First-principles data

Within rev-vdW-DF2, the transition state of oxygen in-diffusion at the (10-10) surface of ruthenium (the most weakly bound atom of an adsorbed layer of 4.3 O atoms/nm² (3 per cell), with the others left on the surface, between its most stable site up to 2.15 Å deep and that 2.15 to 4.3 Å deep) is found to have a lower transverse-mode frequency of oxygen in the rigid-lattice approximation of 617 cm⁻¹ and a ν⊥(O) (higher of two modes perpendicular to the path, fixed host) of 692 cm⁻¹.